Calculations on a Si vacancy near the interface of Si2N2O on Si(001) (3.5 Å into the Si from interface 2, at a site bonded to 4 Si) with HISS (remark: one site in one model; a nearby site is lower; a lower state of another sort isn't counted; includes a wider rearrangement of the stack; its rebonding leaves an atom further out short of a bond; not converged with the cell's size; the same calculation in HSE06 missed its lab check) yield an effective correlation energy U (charge +1) of 1.08 eV.
With r²SCAN, we obtain for an In atom (bonded to 5 O; 3.79 Å from the defect) at an O vacancy (charge 0; the missing O was bonded to 2 In and 2 Zn; nearest metals In at 1.5 Å, Zn at 1.9 Å, Zn at 2.4 Å, In at 2.5 Å and Zn at 2.9 Å) in amorphous InZnO_x (In/Zn = 1/2) (remark: such values missed their lab check, which had only other elements; a learned potential made the glass; includes a lasting rearrangement of the glass) a quadrupole coupling C_Q of ¹¹⁵In of -220 MHz and a field-gradient asymmetry η of 0.80.
Calculations on Sc dissolved in PtAl₂ [No. 225] (Δμi ≤ 0 and vacancy E_f ≥ 0 as the only bounds on the rich limits, no limits from other compounds) with PBEsol on r2SCAN geometries (remark: the same calculation in r2SCAN missed its lab check) yield an equilibrium activation energy of diffusion by Al vacancies, from its most stable site (Pt-rich) of 1.96 eV and an equilibrium activation energy of diffusion by Al vacancies, from its most stable site (Al-rich) of 3.26 eV.
With r²SCAN, we obtain for a Ga atom (bonded to 4 O; to 5 O without the defect; 2.66 Å from the defect) at an O vacancy holding two H (charge +2; as one H on metal and a hydroxyl; the missing O was bonded to 2 In and 2 Ga; nearest metals Ga at 1.9 Å, Ga at 2.4 Å, In at 2.5 Å, In at 3.0 Å and In at 3.4 Å) in amorphous 2:3:1 indium-gallium-zinc oxide (remark: not checked against measurements; a learned potential made the glass; without the cell's charged background, about 0.2 eV higher per unit of positive charge; with the core hole its sign may differ) an initial-state Ga 1s binding-energy shift (relative to its element's mean in the defect-free film) of 0.61 eV and an initial-state Ga 1s binding-energy shift (relative to the same atom without the defect) of 0.27 eV.
With r²SCAN, we obtain for brittle cleavage parallel to the (111) crystallographic plane of SrF₂ [No. 225] (CaF2 prototype, two F-terminated surfaces, initial interplanar distance 1.67 Å at the cleavage plane) a rigid separation energy (at a rigid opening of 1.05 Å) of 0.626 J/m², a rigid separation energy (at a rigid opening of 1.4 Å) of 0.740 J/m², a rigid separation energy (at a rigid opening of 1.9 Å) of 0.824 J/m², a rigid separation energy (at a rigid opening of 2.6 Å) of 0.868 J/m², a rigid separation energy (at a rigid opening of 3.6 Å) of 0.883 J/m² and a rigid separation energy (rigidly separated, far apart) of 0.888 J/m².
Calculations on Ru(cymene)(tmm) adsorbed on Ru(0001) precovered with 7.5 NH per nm² (1.59 nm² cell, cymene: p-cymene, tmm: trimethylenemethane) with r2SCAN+rVV10//rev-vdW-DF2 (remark: the same calculation in rev-vdW-DF2 missed its lab check on clean surfaces; the layer has a lower arrangement that the search missed) yield an adsorption energy (negative if bound) of -1.19 eV.
Calculations on Si on Zr's site (3.5 Å into the orthorhombic Hf0.5Zr0.5O2 from the electrode's outer plane that the polarization points towards; nearest its centre are Si at 0.0 Å, O at 1.6 Å and O at 1.6 Å) in a stack of W(001)/o-Hf₀.₅Zr₀.₅O₂/W(001) capacitor with an excess of 6.0 O/nm² with PBEsol on r2SCAN geometries (remark: atoms' shifts narrowly missed their lab check; one small model of the interface; the stack has a lower, rebuilt form; atoms move off their sites) yield an initial-state W 4f binding-energy shift caused by the defect (one atom 3.6 Å from the defect's centre) of 0.20 eV and an initial-state Zr 3d binding-energy shift caused by the defect (one atom 3.6 Å from the defect's centre) of 0.15 eV.
Calculations on InAs (F-43m) with 6.25% of the As atoms replaced by Cl (1.1×10²¹ cm⁻³) (periodic array of neutral dopants, at the undoped r2SCAN+rVV10 lattice, site symmetry mm2, no spin-orbit coupling) with TASK on r2SCAN geometries (remark: not checked against measurements; the host is distorted throughout the cell) yield a computed mean energy of the impurity band in the gap (above the valence band edge) of 0.07 eV, a computed bottom of the impurity band in the gap (above the valence band edge) of -0.16 eV, a computed top of the impurity band in the gap (above the valence band edge) of 0.20 eV, a filling of the impurity band in the gap of 100 %, a share on Cl of the impurity band in the gap of 7 % and a share on Cl's neighbors of the impurity band in the gap of 30 %.
Calculations on vacancy-assisted Au migration in TiSi₂ [No. 63] (replacing silicon, paired with a silicon vacancy, with a < c < b) with RPBE on r2SCAN geometries (remark: the same calculation in r2SCAN missed its lab check) yield an activation energy of diffusion at a fixed vacancy concentration of 1.08 eV.
With harmonic transition-state theory on RPBE//rev-vdW-DF2, we obtain for the reaction SiH3CH3* → CH3* + SiH3* on Si-terminated PtSi(011) (axes b < a < c) precovered with 4.4 PF3 per nm² (simulation cell of 1.58 nm² in the surface plane) (remark: the layer rearranges into a lower form than its reference; an adsorbed state may be short-lived; counts from the reactant's rearranged layer; the search may have missed a lower arrangement of the layer) a log10 of the backward rate constant in s⁻¹ (300 °C, per site at unit coverages) of -7.2.
Calculations on Zr diffusion along the coincidence-site-lattice interface between Ir(111) and O-terminated α-quartz SiO₂(0001) (near-coincidence 13:4 cell, rotated through 13.9°, SiO₂ layer under -0.4% and -0.4% in-plane strain) with GGA-PBEsol (remark: the same calculation in r2SCAN missed its lab check; an idealized interface; metastable, as the host can rebuild around the defect; the defect probably lies lower away from the interface) yield a segregation energy from its most stable site in bulk Ir (negative if bound) of -3.54 eV.
With HSE06 on r2SCAN geometries, we obtain for a Ga atom (bonded to 4 O at 1.79 to 1.90 Å) in amorphous InGaO_x (In/Ga = 1/2) (defect-free, melt-quenched sample 6) (remark: such values missed their lab check; a learned potential made the glass; the sign means little, as η is near 1) a quadrupole coupling C_Q of ⁷¹Ga of -29.1 MHz.
Calculations on the Si_In–Mg_In complex in bixbyite In₂O₃ [No. 206] (charge +1, spin 1/2, on the In site with 6 O at a mean 2.18 Å and the In site with 6 O at a mean 2.19 Å, about C1 symmetry, nucleus: In with 6 O at 2.13 to 2.23 Å, 4.76 Å from the atom with the most spin) with r2SCAN on HSE06 geometries (remark: a lower, rearranged state exists) yield a quadrupole coupling eQVzz/h of ¹¹⁵In of 108 MHz and a net spin on the atom (in its Voronoi cell) of 0.001 electrons.
With transition-state theory on r2SCAN+rVV10, we obtain for W/Ir(100), single adatom at a close-packed step (remark: this method missed its lab check on barriers; the adatom is metastable, as it's lower once it enters or rearranges the surface) a rate per path of hopping along the step's foot (25 °C) of 7.4e-10 s⁻¹, a rate per path of hopping along the step's foot (100 °C) of 1.7e-05 s⁻¹, a rate per path of hopping along the step's foot (250 °C) of 1.6 s⁻¹ and a rate per path of hopping along the step's foot (400 °C) of 930 s⁻¹.
With rev-vdW-DF2, we obtain for an ordered monolayer of the sulfonic acid C18H38O3S (R-SO3H → RSO3* + ½ H2, R = octadecyl) on bare NiAl(110) (remark: not checked against measurements; a small difference, which magnifies errors) a reaction energy per added molecule (on going from 3.46 to 4.33 per nm², negative if favourable) of -3.4 eV.
With binary-encounter-Bethe (BEB) theory on G0W0 levels//ωB97X-D3(BJ), we obtain for gaseous CH3CCl3 (name: 1,1,1-trichloroethane) (remark: not checked against measurements) a total electron-impact ionization cross section at 12 eV of 0.135 Å², a total electron-impact ionization cross section at 15 eV of 1.80 Å², a total electron-impact ionization cross section at 20 eV of 5.27 Å², a total electron-impact ionization cross section at 30 eV of 10.2 Å², a total electron-impact ionization cross section at 50 eV of 14.3 Å² and a total electron-impact ionization cross section at 70 eV of 15.0 Å².
Calculations on an O atom (bonded to 3 In and 1 Ga; 3.61 Å from the defect) at interstitial H (charge -1; as H on metal; nearest metals Zn at 1.6 Å, Ga at 1.8 Å, Zn at 2.9 Å, Ga at 3.0 Å and Ga at 3.3 Å) in amorphous 1:1:2 indium-gallium-zinc oxide with LAK on r2SCAN geometries (remark: such values missed their lab check; a learned potential made the glass; usually not the lowest form at this charge; includes a lasting rearrangement of the glass) yield a quadrupole coupling C_Q of ¹⁷O of 1.89 MHz.
With DD-RSH-CAM, we obtain for Se on O's site in rhombohedral BaTiO3 [R3m] (remark: a further charge may be stable) a highest stable charge of 4 e and a lowest stable charge of 0.00 e.
Calculations on the reaction Si-H* + AlMe3 → Si-AlMe2* + CH4 (ligand exchange on a hydrogen-ended surface) on H-terminated Si(110) (one H per surface Si atom) (periodic cell with a 1.25 nm² cross section) with transition-state theory on RPBE//r2SCAN+rVV10 (remark: not checked against measurements) yield a log10 of the rate of crossing the barrier in s⁻¹ (from the gas at 1 Torr, per free site, 100 °C) of -19.7, a log10 of the rate of crossing the barrier in s⁻¹ (from the gas at 1 Torr, per free site, 200 °C) of -15.5, a log10 of the rate of crossing the barrier in s⁻¹ (from the gas at 1 Torr, per free site, 300 °C) of -12.7 and a log10 of the rate of crossing the barrier in s⁻¹ (from the gas at 1 Torr, per free site, 400 °C) of -10.8.
Calculations on COH adsorbed on the (10-11) facet of Ni₂Al₃ with Al as the terminating layer with rev-vdW-DF2 (remark: this method missed its lab check) yield a formation energy (against CH4(g), H2O(g) and H2(g)) of 1.53 eV.
Calculations on the reactant-side complex (gas-phase protolysis, SiH₂I₂ + HN(CH₃)₂ → SiHI₂N(CH₃)₂ + H₂) (spin-zero state) with ωB97X-D3(BJ) yield a Si-H distance (bond that the reaction breaks) of 1.47 Å, a Si-H Mayer bond order (bond that the reaction breaks) of 0.94, a H-N distance (bond that the reaction breaks) of 1.02 Å, a H-N Mayer bond order (bond that the reaction breaks) of 0.95, a Si-N distance (bond that the reaction forms) of 2.19 Å and a Si-N Mayer bond order (bond that the reaction forms) of 0.44.
With r²SCAN, we obtain for AlAs [No. 216] (under equibiaxial tensile strain in the (111) plane, relaxed along the normal) a mean in-plane true stress (at 0.8% biaxial strain) of 1.34 GPa, a mean in-plane true stress (at 2% biaxial strain) of 3.21 GPa, a mean in-plane true stress (at 4% biaxial strain) of 5.99 GPa, a mean in-plane true stress (at 6% biaxial strain) of 8.32 GPa, a mean in-plane true stress (at 8% biaxial strain) of 10.2 GPa and a mean in-plane true stress (at 10% biaxial strain) of 11.7 GPa.
With r²SCAN, we obtain for a Ga atom (bonded to 4 O; 3.17 Å from the defect) at interstitial H (charge -1; as a hydroxyl; nearest metals Zn at 2.4 Å, Zn at 2.5 Å, Ga at 2.9 Å, Ga at 3.2 Å and In at 3.3 Å) in amorphous In-Ga-Zn oxide (In:Ga:Zn = 3:1:2) (remark: not checked against measurements; a learned potential made the glass; it may ionize in a larger cell; metals trap two of the electrons, and in HSE06 such forms are almost never as stable as charge +1; includes a lasting rearrangement of the glass; without the cell's charged background, about 0.2 eV higher per unit of positive charge; with the core hole its sign may differ) an initial-state Ga 1s binding-energy shift (relative to its element's mean in the defect-free film) of -0.07 eV and an initial-state Ga 1s binding-energy shift (relative to the same atom without the defect) of -0.08 eV.
Calculations on OH⁻-mediated Si–N bond breaking in the SiF₃-N(SiH₃)₂ cluster model of silicon nitride in water (4 additional explicit H₂O, etchant at 1 mol L⁻¹, associative reaction path) with ωB97M-V/SMD//B3LYP-D4 (remark: this method missed its lab check; the change with temperature is unreliable; ωB97M-V's Si-N barriers are far below those from measured etch rates) yield a Gibbs energy barrier at 80 °C (largest rise from the reactants or any minimum reached first) of 82.1 kJ/mol and a log10 of the Eyring rate per bond in s⁻¹ (80 °C, 1 mol/L of etchant) of 0.7.
With ωB97M-V//r2SCAN+rVV10, we obtain for the reaction Zn* + 2 F* + Hdmae(g) → Zn vacancy + ZnF(dmae)(g) + HF(g) (dmae = 2-dimethylaminoethoxide) at a top Zn atom (originally bonded to 5 F) on ZnF₂(110) facet (lateral cell area of 1.65 nm²) (remark: r2SCAN+rVV10 missed its lab check on which materials etch) an overall reaction energy per atom removed of 3.55 eV.
Calculations on the Liᵢ–Mg_Si complex in α-quartz SiO₂ [No. 154] (lowest formation energy configuration for each q) with HSE (remark: the spin is unsure; the supercell may bias an open shell's anisotropy; not checked against measurements) yield a change in formation energy at a hydrostatic volume change of -1.5% (charge +1, Fermi level at the valence band top) of 63 meV, a change in formation energy at a hydrostatic volume change of +1.5% (charge +1, Fermi level at the valence band top) of -58 meV, a change in formation energy at -2% biaxial strain in the (001) plane (charge +1, Fermi level at the valence band top) of 161 meV, a change in formation energy at +2% biaxial strain in the (001) plane (charge +1, Fermi level at the valence band top) of -185 meV, a change in formation energy at -1% strain under uniaxial stress along [100] in the most favourable orientation (charge +1, Fermi level at the valence band top) of -2 meV and a change in formation energy at +1% strain under uniaxial stress along [100] in the most favourable orientation (charge +1, Fermi level at the valence band top) of -57 meV.
With r2SCAN ΔSCF, we obtain for an O atom (of a hydroxyl; neighbours Ga at 1.91 Å (which has 4 O), Zn at 2.02 Å (4 O); H at 0.984 Å; 0.98 Å from the defect) at interstitial H (charge +1; as a hydroxyl; nearest metals Ga at 2.5 Å, Zn at 2.5 Å, Zn at 2.8 Å, Ga at 3.0 Å and Zn at 3.3 Å) in amorphous GaZnO_x (Ga/Zn = 1/2) (remark: a learned potential made the glass; includes a lasting rearrangement of the glass; without the cell's charged background, about 0.2 eV higher per unit of positive charge) a core-level O 1s binding-energy shift (relative to its element's mean in the defect-free film) of 1.36 eV.
With r²SCAN, we obtain for an H atom (neighbours Zn at 1.62 Å (which has 3 O), In at 1.80 Å (5 O); nearest O at 2.64 and 2.72 Å; H at 1.90 Å) at an O vacancy holding two H (charge 0; as two H on metals; the missing O was bonded to 2 In, 1 Ga and 1 Zn; nearest metals Zn at 2.1 Å, In at 2.2 Å, Ga at 2.3 Å, In at 2.4 Å and In at 3.3 Å) in amorphous In-Ga-Zn oxide (In:Ga:Zn = 1:2:1) (remark: such values missed their lab check, which had only other elements; a learned potential made the glass) a quadrupole coupling C_Q of ²H of 0.093 MHz and a field-gradient asymmetry η of 0.15.
Calculations on a suspended (001)-oriented film, 2.95 nm in thickness, of NbAs [No. 109] (20 atomic planes, different top and bottom terminations (top: Nb), ordered array of 8.3 F adatoms per nm² on the upper surface) with PBEsol on rescaled r2SCAN geometries (remark: this method missed its lab check on elements' work functions) yield a work function (mean of the top and bottom faces) of 5.38 eV.
With rev-vdW-DF2, we obtain for the band of the bend of GeH bonded to three Ge (one mode per cell) at the reacting site after the step SiH2Cl2(g) → SiHCl2* + H* (at the two atoms of one dimer (bare Ge and bare Ge)) on clean, 2×1-reconstructed (001) face of germanium (lateral cell size 2.6 nm²) (remark: the product may have lower forms) a harmonic wavenumber of 514 cm-1.
With PBEsol on r2SCAN+rVV10 geometries, we obtain for an unsupported w-ZnO(0001) film (P6_3mc, 7 cation layers) ((2×2) cell, OH⁻(ads) on the (+) face, H⁺(ads) on the (−) face, 2 of each per 36 Å²) (remark: not checked against measurements; sensitive to the arrangement of H) a vacuum level at the polarization's positive face minus that at its negative face of -0.34 eV.
With r2SCAN+rVV10, we obtain for the tetragonal P42/nmc phase of HfO₂ with Y (12.5% of cation sites) and Ge (6.25% of cation sites), charge-balanced by vacancies on 3.12% of the O sublattice (0 GPa, Hf₂₆Y₄Ge₂O₆₂ quasirandom supercell, single configuration) (remark: this method missed its lab check; the tetragonal cell is distorted, and is tetragonal only on average) a mean static permittivity (at fixed strain) of 30.4, a lowest principal static permittivity (at fixed strain) of 26.2, a middle principal static permittivity (at fixed strain) of 32.2 and a highest principal static permittivity (at fixed strain) of 32.7.